{"compound": "fluorinated α-Al2O3(0001) with 10.2 F/nm²", "system": "reaction Al(Me2amd)* + F* + H(Me2amd)(g) → Al(Me2amd)2* + HF(g) (Me2amd = N,N'-dimethylacetamidinate) at a top Al atom (originally bonded to 3 F and 3 O), for a reconstructed variant of the surface, lateral cell area 1.37 nm²", "method": "ωB97M-V//r2SCAN+rVV10", "remark": "not checked against measurements; the surface has many rebuilt forms, and lower ones may exist", "reaction energy for uptake of the ligand [eV]": -0.12}
{"compound": "In-Ga-Zn oxide (amorphous, 1:4:1 metal atomic ratio)", "system": "Ga atom (bonded to 5 O; 3.69 Å from the defect) at an O vacancy holding one H (charge -1; as H on metal; the missing O was bonded to 2 Ga; nearest metals Ga at 1.9 Å, Ga at 2.3 Å, Zn at 2.6 Å, Ga at 2.9 Å and Zn at 3.0 Å)", "method": "HSE06 on r2SCAN geometries", "remark": "such values missed their lab check; a learned potential made the glass; metals trap two of the electrons, and in HSE06 such forms are almost never as stable as charge +1", "C_Q(⁷¹Ga) [MHz]": 14.6}
{"compound": "dissociation of adsorbed HCOOH to adsorbed HCOO and H on Ru(10-15) with 1.8 preadsorbed acetylacetonate ligands per nm²", "system": "1.69 nm² cell, acac: acetylacetonate", "method": "harmonic transition-state theory on rev-vdW-DF2", "remark": "this method missed its lab check on clean surfaces' barriers; the barrier may be far too high, as the path may not begin at the reactant's lowest pose", "log10(kf/s⁻¹) at 200 °C": 11.0, "log10(kf/s⁻¹) at 300 °C": 11.6, "log10(kf/s⁻¹) at 400 °C": 12.0, "log10 kb (s⁻¹ per site, unit coverages) at 300 °C": 0.2}
{"compound": "α-Ga2O3 (R-3c) with a 6.25% Ta fraction on the Ga sublattice (2.6×10²¹ cm⁻³)", "system": "periodic neutral impurities, r2SCAN lattice of the undoped host, spin-orbit coupling neglected", "method": "HSE06 on r2SCAN geometries", "remark": "this method missed its lab check; dopant states pin the Fermi level, so the carrier count is an estimate", "Fermi energy referenced to the VBM [eV]": 5.308}
{"compound": "bare Al(111) slab", "system": "surface Al atom (bonded to 9 Al, and to N of the adsorbate; 0.1 Å above the adsorbate-free surface's top heavy atom; one of 2 alike) beside the adsorbed product of the step NH3 → NH2* + H* (NH3 dissociates at a bond to H), adsorbed at a surface density of 0.91 × 10¹⁴ per cm²", "method": "r2SCAN ΔSCF on r2SCAN+rVV10 geometries", "remark": "its lab check passed, but had no case like this; the product may have lower forms", "Al 2p3/2 core-level binding energy relative to EF (calibrated against one experimental peak) [eV]": 73.05, "ΔEB(Al 2p3/2) relative to the substrate line [eV]": 0.40, "Al 2p3/2 BE shift from the substrate line (initial-state part only) [eV]": 0.36, "final-state term of ΔEB(Al 2p3/2) relative to the substrate peak [eV]": 0.04}
{"compound": "amorphous In-Zn oxide (In:Zn = 1:3)", "system": "O atom (bonded to 1 In and 3 Zn; 3.54 Å from the defect) at an O vacancy with one H 2.1 Å away (charge -1; as H on metal; the missing O was bonded to 2 In and 2 Zn; the metals nearest to the vacant site are Zn at 1.7 Å, In at 2.0 Å, Zn at 2.3 Å, In at 2.6 Å and Zn at 2.6 Å)", "method": "DFT (r2SCAN)", "remark": "not checked against measurements; a learned potential made the glass; it may ionize in a larger cell; metals trap two of the electrons, and in HSE06 such forms are almost never as stable as charge +1; without the cell's charged background, about 0.2 eV higher per unit of positive charge; with the core hole its sign may differ", "initial-state O 1s core-level binding energy shift relative to the O average in the defect-free film [eV]": -0.06, "change in the atom's initial-state O 1s binding energy on introducing the defect [eV]": -0.18}
{"compound": "hydroxylated rutile SnO2(110), with 4.7 terminal OH and 4.7 bridging OH per nm²", "system": "etch step *Sn + *OH + HF(g) + HF(g) → *Sn-F + HF(g) + H2O(g) (HF turning OH into H2O, with a second HF as the proton's relay), 1.29 nm² cell", "method": "transition-state theory on RPBE//r2SCAN+rVV10", "remark": "not checked against measurements; sensitive to the slab's thickness", "decadic logarithm of the barrier-crossing rate constant in s⁻¹ from the adsorbed state at 25 °C": -7.0, "decadic logarithm of the barrier-crossing rate constant in s⁻¹ from the adsorbed state at 250 °C": 1.0, "decadic logarithm of the barrier-crossing rate constant in s⁻¹ from the adsorbed state at 600 °C": 5.2}
{"compound": "HfO2", "space_group": "Pca21", "system": "Al on Hf's site next to F on O's site, charge +1, spin 1/2, on the O site with 3 Hf at a mean 2.10 Å, about C1 symmetry, nucleus: Al with 5 O at 1.88 to 1.98 Å, part of the defect, 1.89 Å from the atom with the most spin", "method": "PBEsol on HSE06 geometries", "remark": "a lower, rearranged state exists; the electron may be partly the host's own; the isotropic part lacks core polarization", "a_iso(²⁷Al) [MHz]": -27.5, "axial part b of the aluminum-27 hyperfine interaction (A∥ = A_iso + 2b) [MHz]": 0.69}
{"compound": "gas-phase oxidative addition Ir(EtCp)(CO) + CH4 → IrH(EtCp)(CH3)(CO)", "method": "PW6B95-D3(BJ) on a saddle from the learned potential OrbMol-v2", "remark": "not checked against measurements; DFT didn't confirm this saddle; strong spin-orbit coupling is left out", "electronic energy of the transition structure in step 2 of the 2-step singlet mechanism referenced to the isolated reactants [kJ mol⁻¹]": -60.1}
{"compound": "SiO2 on polar-face Al0.25Ga0.75N", "system": "interstitial H (charge +1; 5.1 Å into the Al0.25Ga0.75N from the interface at the N face (000-1) of Al0.25Ga0.75N; nearest its centre are H at 0.0 Å, N at 1.0 Å and Ga at 2.0 Å) in a stack", "method": "PBEsol on HSE06 geometries", "remark": "atoms' shifts narrowly missed their lab check; one small model of the interface", "initial-state Ga 2p binding energy shift due to the defect, for a single atom 3.3 Å from the defect centre [eV]": 0.30, "initial-state Al 2p binding energy shift due to the defect, for a single atom 3.3 Å from the defect centre [eV]": 0.33, "initial-state N 1s binding energy shift due to the defect, for a single atom 3.3 Å from the defect centre [eV]": 0.28, "initial-state N 1s binding energy shift due to the defect, for a single atom 3.4 Å from the defect centre [eV]": 0.29}
{"compound": "gas-phase protolysis of cyclopentadienylindium(I) with N2H4 to In(NH2NH) + CpH", "method": "CCSD(T)//ωB97X-D3(BJ)", "ΔH_rxn at 298 K [kJ mol⁻¹]": 115.9}
{"compound": "c-Si", "system": "Cr interstitial paired with a substitutional In dopant, charge 0, spin 5/2, about C3v symmetry, nucleus: Si with 4 Si at 2.35 to 2.36 Å, 4.52 Å from the atom with the most spin, mean of 3 alike", "method": "hybrid DFT (HSE06)", "Voronoi spin population of the atom [electrons]": 0.009, "net s-electron spin within the atom's projector augmented-wave sphere [electrons]": 0.002, "p-orbital spin population in the atom's PAW sphere [electrons]": 0.001, "d-projected spin magnetization within the atom's PAW sphere [electrons]": 0.001}